Calculated properties

crystal, symmetry, system, functional, result
rhombohedral CuSiPS, R3m, -, TASK, calculated difference between the minimum direct gap and the fundamental gap with the TASK functional 1.03 eV
Mn2HF3, P42/m, -, r2SCAN+U, mass density 3.77 g/cm3; formation energy with respect to competing phases 26 meV per atom
Mo2TcSi, P42/mmc, (211) surface, r2SCAN meta-GGA, vacuum work function 4.31 eV
cubic AlW3, Fm-3m, -, G₀W₀@r2SCAN, hot-electron lifetime at 2 eV (G0W0) 10.0 fs; inelastic mean free path (IMFP) of 2 eV electrons from G₀W₀ 5.4 nm; inelastic mean free path (IMFP) of 5 eV electrons from G₀W₀ 1.2 nm; hot-hole lifetime at 2 eV (G0W0) 5.4 fs; hot-hole inelastic mean free path λ_h at 2 eV from one-shot GW 2.0 nm
rhombohedral In2Mg3B2, R-3m, -, r2SCAN meta-GGA, shear modulus 32 GPa; Young's modulus E 85 GPa
Cd2Ni3O8, C2/m, "temperature: 600, bands: hse06, doping: 21", r2SCAN's bands fitted to HSE06's (with spin-orbit coupling), "E_g used (HSE06+SOC, < 0 for band overlap) 2.13 eV"
tetragonal GaIrGe, P4mm, -, "HSE06, intrinsic part, bands filled at 300 K", spin Hall conductivity (HSE06) 714 ħ/e S/cm; SHC for spin along the spin-current direction (HSE06) 6 ħ/e S/cm
hexagonal Nb6Ba3Si4O26, P-62m, -, "r2SCAN with the gap of HSE06, with independent particles", film extinction coefficient at 193 nm 1.49; film RI at 193 nm 1.92
tetragonal BiNdBr, P4/nmm, -, r2SCAN+rVV10, formation energy from the elements -1.27 eV/atom
orthorhombic IrSc3, Cmcm, -, optB86b-vdW, formation energy from the elements -0.60 eV/atom
α-MoHg2O4, -, -, HSE06 hybrid DFT, calculated energy gap 2.66 eV
monoclinic ZrRa2Si2O8, C2/m, -, r2SCAN meta-GGA, V/N 16.9 Å3/atom
Ga2V4O13, C2/m, -, r2SCAN+U, V/N 11.6 Å3/atom
Be2B2O5, P21, temperature: 300, r2SCAN meta-GGA, "r2SCAN-BTE phonon thermal conductivity at room temperature, maximised over all directions 101.38 W m⁻¹ K⁻¹; isotopically pure average lattice thermal conductivity at room temperature (r2SCAN, BTE) 78.42 W m⁻¹ K⁻¹; four-phonon contribution to the total scattering rate of heat-carrying phonons at room temperature (BTE, r2SCAN) 2.0 %; phonon mean free path at which the normalized cumulative κ_L reaches 0.5 (BTE with r2SCAN, T = 300 K) 151.0 nm; BTE-calculated LTC along the a axis at room temperature using r2SCAN 66.78 W m⁻¹ K⁻¹; lattice thermal cond. κ_latt ∥ b (T = 300 K, r2SCAN, Boltzmann eq.) 101.38 W m⁻¹ K⁻¹"
tetragonal TiZnN2, P-4m2, "temperature: 300, grain: 20", r2SCAN meta-GGA, "r2SCAN-BTE phonon thermal conductivity at room temperature, maximised over all directions 44.25 W m⁻¹ K⁻¹; isotopically pure average lattice thermal conductivity at room temperature (r2SCAN, BTE) 41.62 W m⁻¹ K⁻¹; four-phonon contribution to the total scattering rate of heat-carrying phonons at room temperature (BTE, r2SCAN) 4.7 %; phonon mean free path at which the normalized cumulative κ_L reaches 0.5 (BTE with r2SCAN, T = 300 K) 151.6 nm; BTE-calculated LTC along the a axis at room temperature using r2SCAN 44.25 W m⁻¹ K⁻¹; lattice thermal cond. κ_latt ∥ b (T = 300 K, r2SCAN, Boltzmann eq.) 44.25 W m⁻¹ K⁻¹"
orthorhombic CuKO2, Cmcm, temperature: 300, r2SCAN+U, "maximum directional κ_L at room temperature from the r2SCAN+U phonon Boltzmann transport equation 13.32 W m⁻¹ K⁻¹; average κ_L at room temperature without isotope scattering (r2SCAN+U, phonon BTE) 6.35 W m⁻¹ K⁻¹; four-phonon contribution to the total scattering rate of heat-carrying phonons at room temperature (BTE, r2SCAN+U) 14.6 %; phonon mean free path at 50% cumulative lattice thermal conductivity at room temperature (BTE, r2SCAN+U) 8.4 nm; r2SCAN+U phonon thermal conductivity in the a direction at room temperature from Boltzmann transport theory 2.07 W m⁻¹ K⁻¹; lattice contribution to the thermal conductivity along b at room temperature (Peierls–Boltzmann equation, r2SCAN with a Hubbard U correction) 3.41 W m⁻¹ K⁻¹"